{"formula": "amorphous HfO2 surface bearing 6.7 OH groups per nm²", "case": "H2O adsorbed on a full inhibitor layer of trimethoxy(phenyl)silane (bound by SiPh(OMe)3 + H* → SiC8H11O2* + CH4O; 2.5 per nm²), in-plane cell area 1.19 nm²", "xc": "r2SCAN+rVV10", "remark": "one patch of a glass that a learned potential made", "d(O_ads–Hf_surf), shortest [Å]": 2.44, "d(H_ads–O_surf), shortest [Å]": 1.99, "q_Bader of the adsorbed molecule [e]": 0.01}